r2SCAN with HSE06 band edges run on M'-lutetium orthotantalate, tantalum self-interstitial finished: ε(5+/4+) − Ev = 3.01 eV, Ec − ε(5+/4+) = 2.74 eV, ε(4+/3+) − Ev = 3.12 eV, Ec − ε(4+/3+) = 2.63 eV, ε(3+/2+) − Ev = 3.57 eV, Ec − ε(3+/2+) = 2.18 eV
DD-RSH-CAM run on orthorhombic Ca2VO4Cl (Pbcm), chlorine vacancy (remark: further charges may be stable) finished: ε(1+/0) − Ev = 3.91 eV, Ec − ε(1+/0) = 2.89 eV
r2SCAN with HSE06 band edges run on orthorhombic Na4AgF5 (Immm), sodium vacancy, 4i site at (0, 0, 0.4) (remark: further charges may be stable; Its formation energy is below zero at every Fermi level, so either the crystal takes up this defect in bulk, or a competing phase that would limit it isn't listed) finished: ε(0/1−) − Ev = 1.82 eV, Ec − ε(0/1−) = 1.85 eV
r2SCAN+rVV10 with HSE06 band edges run on orthorhombic BaCuScTe2Se (Cmcm), hydrogen interstitial (remark: further charges may be stable) finished: ε(1+/1−) − Ev = 0.64 eV, Ec − ε(1+/1−) = 0.38 eV
HSE06 run on trigonal ordered Mg0.5Zn0.5Se (P3m1), aluminum substitutional on zinc finished: ε(1+/0) − Ev = 2.74 eV, Ec − ε(1+/0) = 0.04 eV
r2SCAN run on HfO2 (Pca21), vacancy of Hf next to a vacancy of O (remark: v_Hf–v_O(-4) may not be converged) finished: ε(3−/4−) − Ev = 4.69 eV
HSE06 run on AgBiCr2O8 (I-4), N on O's site, site 8g at 0.13 0.74 0.83 (remark: By its imaginary polar vibration the perfect crystal would distort at 0 K, and these numbers are for the undistorted form) finished: ε(3+/2+) − Ev = 0.70 eV, Ec − ε(3+/2+) = 1.85 eV
r2SCAN with HSE06 band edges run on delafossite silver gallate (R-3m), gallium antisite on the silver site (remark: further charges may be stable) finished: ε(2+/1+) − Ev = 0.88 eV, Ec − ε(2+/1+) = 1.14 eV, ε(1+/0) − Ev = 1.12 eV, Ec − ε(1+/0) = 0.90 eV
r2SCAN with HSE06 band edges run on cubic SnTe3O8 (Ia-3), aluminum substitutional on tin (remark: further charges may be stable) finished: ε(0/1−) − Ev = 0.98 eV, Ec − ε(0/1−) = 3.67 eV
DD-RSH-CAM run on orthorhombic ZnGaON (Pca2_1), silicon substitutional on gallium (remark: further charges may be stable) finished: ε(1+/0) − Ev = 3.39 eV, Ec − ε(1+/0) = 0.03 eV
r2SCAN+rVV10 with HSE06 band edges run on cubic ordered Mg0.75Zn0.25Se (P-43m), lithium substitutional on magnesium (remark: further charges may be stable) finished: ε(0/1−) − Ev = 0.89 eV, Ec − ε(0/1−) = 2.36 eV
HSE06 run on monoclinic K3PaSn2S6 (C2/m), tungsten substitutional on protactinium finished: ε(1+/0) − Ev = 0.71 eV, Ec − ε(1+/0) = 1.35 eV, ε(0/1−) − Ev = 0.96 eV, Ec − ε(0/1−) = 1.10 eV, ε(1−/2−) − Ev = 1.27 eV, Ec − ε(1−/2−) = 0.79 eV
r2SCAN with HSE06 band edges run on monoclinic MgSiAsP (Cc), oxygen substitutional on arsenic finished: ε(1+/0) − Ev = 0.76 eV, Ec − ε(1+/0) = 1.10 eV, ε(0/1−) − Ev = 1.26 eV, Ec − ε(0/1−) = 0.60 eV
DD-RSH-CAM run on pyrite-type tin(IV) oxide (Pa-3), fluorine substitutional on oxygen finished: ε(1+/0) − Ev = 3.42 eV, Ec − ε(1+/0) = 0.00 eV
HSE06 run on brannerite-type MgV2O6 (C2/m), Li on Mg's site finished: ε(3+/2+) − Ev = 0.14 eV, Ec − ε(3+/2+) = 4.02 eV
r2SCAN+rVV10 with HSE06 band edges run on Ra2SrSe3 (P-3m1), Se vacancy, site 2d at 1/3 2/3 0.85 (remark: further charges may be stable) finished: ε(2+/1+) − Ev = 1.55 eV, Ec − ε(2+/1+) = 1.41 eV, ε(1+/0) − Ev = 2.69 eV, Ec − ε(1+/0) = 0.27 eV
DD-RSH-CAM run on tetragonal DyPS4 (I4_1/acd), sulfur self-interstitial (remark: 4f levels left out) finished: ε(2+/0) − Ev = 1.17 eV, Ec − ε(2+/0) = 2.53 eV, ε(0/2−) − Ev = 2.84 eV, Ec − ε(0/2−) = 0.86 eV
HSE06 run on orthorhombic Ba2BiInS5 (Cmc2_1), indium vacancy (remark: further charges may be stable) finished: ε(3+/1+) − Ev = 0.54 eV, Ec − ε(3+/1+) = 1.73 eV, ε(1+/1−) − Ev = 1.04 eV, Ec − ε(1+/1−) = 1.23 eV, ε(1−/3−) − Ev = 1.39 eV, Ec − ε(1−/3−) = 0.88 eV
DD-RSH-CAM run on monoclinic ordered SrSe0.25S0.75 (C2/m), selenium vacancy (remark: further charges may be stable) finished: ε(2+/1+) − Ev = 2.11 eV, Ec − ε(2+/1+) = 1.94 eV, ε(1+/0) − Ev = 3.26 eV, Ec − ε(1+/0) = 0.78 eV
DD-RSH-CAM run on CaZrV2O8 (I-4m2), Li on Ca's site finished: ε(0/1−) − Ev = 1.76 eV, Ec − ε(0/1−) = 3.59 eV
r2SCAN+rVV10 with HSE06 band edges run on alpha-Bi2O2(SeO3) (Aem2), hydrogen interstitial finished: ε(1+/1−) − Ev = 2.88 eV, Ec − ε(1+/1−) = 1.18 eV
r2SCAN with HSE06 band edges run on MnAlSi (I4mm), Al vacancy finished: ε(0/1−) − Ev = 0.01 eV, Ec − ε(0/1−) = 2.03 eV, ε(1−/2−) − Ev = 0.04 eV, Ec − ε(1−/2−) = 2.00 eV, ε(2−/3−) − Ev = 0.08 eV, Ec − ε(2−/3−) = 1.96 eV
r2SCAN with HSE06 band edges run on monoclinic calcium metavanadate (C2/m), fluorine substitutional on oxygen, 4i site at (0.09, 0, 0.73) (remark: further charges may be stable) finished: ε(1+/0) − Ev = 2.63 eV, Ec − ε(1+/0) = 1.88 eV
r2SCAN+rVV10 with HSE06 band edges run on alpha-selenious anhydride, oxygen vacancy, site multiplicity 8, Wyckoff letter h, frac. coords 0.06 0.83 0 (remark: further charges may be stable; The perfect crystal gains by a distortion that a defect or a carrier set off in another calculation, so it is probably unstable at 0 K, and these numbers are for the undistorted form) finished: ε(2+/1+) − Ev = 1.40 eV, Ec − ε(2+/1+) = 3.67 eV, ε(1+/0) − Ev = 1.66 eV, Ec − ε(1+/0) = 3.41 eV